First-principles data

compound	system	method	remark	result
amorphous Ga-Zn oxide (Ga:Zn = 1:1)	12 non-hydroxyl O atoms (those within 4 Å of the defect) at interstitial H (charge +1; as a hydroxyl; nearest metals Ga at 2.4 Å, Ga at 2.4 Å, Zn at 2.5 Å, Zn at 2.6 Å and Zn at 2.9 Å)	r2SCAN	not checked against measurements; a learned potential made the glass; without the cell's charged background, about 0.2 eV higher per unit of positive charge	mean initial-state O 1s core-level shift (CLS) in binding energy vs. the same atoms without the defect 0.22 eV
amorphous In-Ga-Zn-O (In:Ga:Zn = 2:3:1)	21 non-hydroxyl O atoms (those within 4 Å of the defect) at an O vacancy holding two H (charge +2; as one H on metal and a hydroxyl; the missing O was bonded to 2 In and 2 Ga; nearest metals Ga at 1.9 Å, Ga at 2.4 Å, In at 2.5 Å, In at 3.0 Å and In at 3.4 Å)	r2SCAN	not checked against measurements; a learned potential made the glass; without the cell's charged background, about 0.2 eV higher per unit of positive charge	mean initial-state O 1s core-level shift (CLS) in binding energy vs. the same atoms without the defect 0.23 eV
amorphous InZnO_x (In/Zn = 1/5)	11 O atoms (those within 4 Å of the defect) at an O vacancy (charge +2; the missing O was bonded to 4 Zn; nearest metals Zn at 1.9 Å, Zn at 2.0 Å, Zn at 2.1 Å, Zn at 2.9 Å and Zn at 3.3 Å)	r2SCAN	not checked against measurements; a learned potential made the glass; without the cell's charged background, about 0.2 eV higher per unit of positive charge	mean initial-state O 1s core-level shift (CLS) in binding energy vs. the same atoms without the defect 0.08 eV
amorphous InGaZnO<sub>4</sub> cooled from the melt at 3 K/ps	12 non-hydroxyl O atoms (those within 4 Å of the defect) at interstitial H (charge +1; as a hydroxyl; nearest metals Zn at 2.3 Å, Zn at 2.4 Å, Zn at 2.5 Å, Ga at 2.6 Å and In at 2.9 Å)	r2SCAN	not checked against measurements; a learned potential made the glass; includes a lasting rearrangement of the glass; without the cell's charged background, about 0.2 eV higher per unit of positive charge	mean initial-state O 1s core-level shift (CLS) in binding energy vs. the same atoms without the defect -0.02 eV
amorphous In-Ga-Zn-O (In:Ga:Zn = 2:1:1)	13 O atoms (those within 4 Å of the defect) at an O vacancy holding one H (charge -1; as H on metal; the missing O was bonded to 1 In, 2 Ga and 1 Zn; nearest metals Ga at 1.6 Å, Ga at 1.6 Å, Zn at 2.1 Å, In at 2.1 Å and In at 3.7 Å)	r2SCAN	not checked against measurements; a learned potential made the glass; it may ionize in a larger cell; metals trap two of the electrons, and in HSE06 such forms are almost never as stable as charge +1; without the cell's charged background, about 0.2 eV higher per unit of positive charge	mean initial-state O 1s core-level shift (CLS) in binding energy vs. the same atoms without the defect -0.13 eV
amorphous In-Zn oxide (In:Zn = 2:1)	9 non-hydroxyl O atoms (those within 4 Å of the defect) at interstitial H (charge +1; as a hydroxyl; nearest metals Zn at 2.5 Å, In at 2.6 Å, In at 2.7 Å, In at 3.1 Å and Zn at 3.1 Å)	r2SCAN	not checked against measurements; a learned potential made the glass; includes a lasting rearrangement of the glass; without the cell's charged background, about 0.2 eV higher per unit of positive charge	mean initial-state O 1s core-level shift (CLS) in binding energy vs. the same atoms without the defect -0.07 eV
amorphous Ga-Zn oxide (Ga:Zn = 1:2)	11 O atoms (those within 4 Å of the defect) at an O vacancy (charge 0; the missing O was bonded to 1 Ga and 3 Zn; nearest metals Zn at 1.6 Å, Zn at 1.7 Å, Ga at 1.8 Å, Zn at 2.3 Å and Zn at 3.5 Å)	r2SCAN	not checked against measurements; a learned potential made the glass	mean initial-state O 1s core-level shift (CLS) in binding energy vs. the same atoms without the defect -0.05 eV
amorphous In-Ga-Zn-O (In:Ga:Zn = 1:4:1)	12 O atoms (those within 4 Å of the defect) at interstitial H (charge -1; as H on metal; nearest metals Zn at 1.7 Å, Zn at 1.7 Å, Ga at 2.6 Å, Ga at 3.1 Å and In at 3.3 Å)	r2SCAN	not checked against measurements; a learned potential made the glass; usually not the lowest form at this charge; without the cell's charged background, about 0.2 eV higher per unit of positive charge	mean initial-state O 1s core-level shift (CLS) in binding energy vs. the same atoms without the defect -0.10 eV
a-Ga<sub>2</sub>O<sub>3</sub>	12 O atoms (those within 4 Å of the defect) at an O vacancy holding one H (charge +1; as H on metal; the missing O was bonded to 3 Ga; nearest metals Ga at 1.7 Å, Ga at 2.1 Å, Ga at 2.3 Å, Ga at 3.3 Å and Ga at 3.3 Å)	r2SCAN	not checked against measurements; a learned potential made the glass; without the cell's charged background, about 0.2 eV higher per unit of positive charge	mean initial-state O 1s core-level shift (CLS) in binding energy vs. the same atoms without the defect -0.04 eV
amorphous In-Ga oxide (In:Ga = 1:1)	12 O atoms (those within 4 Å of the defect) at interstitial H (charge -1; as H on metal; nearest metals In at 1.7 Å, Ga at 2.7 Å, In at 2.8 Å, Ga at 2.8 Å and Ga at 3.4 Å)	r2SCAN	not checked against measurements; a learned potential made the glass; usually not the lowest form at this charge; without the cell's charged background, about 0.2 eV higher per unit of positive charge	mean initial-state O 1s core-level shift (CLS) in binding energy vs. the same atoms without the defect 0.02 eV
amorphous In-Ga-Zn-O (In:Ga:Zn = 1:1:2)	11 O atoms (those within 4 Å of the defect) at an O vacancy (charge +2; the missing O was bonded to 4 Zn; nearest metals Zn at 1.9 Å, Zn at 2.2 Å, Zn at 2.4 Å, Zn at 2.7 Å and Zn at 2.9 Å)	r2SCAN	not checked against measurements; a learned potential made the glass; without the cell's charged background, about 0.2 eV higher per unit of positive charge	mean initial-state O 1s core-level shift (CLS) in binding energy vs. the same atoms without the defect 0.20 eV
amorphous InGaO_x (In/Ga = 3/1)	108 O atoms, pristine, quenched model 6	r2SCAN	not checked against measurements; a learned potential made the glass	mean initial-state O 1s core-level shift (CLS) of the 23 sites with 2 In and 1 Ga nearest neighbours, relative to the mean binding energy of all O sites -0.04 eV; mean initial-state O 1s core-level shift (CLS) of the 8 sites with 2 In and 2 Ga nearest neighbours, relative to the mean binding energy of all O sites 0.19 eV; average initial-state chemical shift in O 1s binding energy for the 19 sites that are 3-fold coordinated by indium, referenced to the mean over all oxygen sites -0.27 eV; mean initial-state O 1s core-level shift (CLS) of the 21 sites with 3 In and 1 Ga nearest neighbours, relative to the mean binding energy of all O sites 0.12 eV; average initial-state chemical shift in O 1s binding energy for the 27 sites that are 4-fold coordinated by indium, referenced to the mean over all oxygen sites 0.02 eV; mean initial-state O 1s core-level shift (CLS) of the 8 sites with 1 In and 2 Ga nearest neighbours, relative to the mean binding energy of all O sites 0.20 eV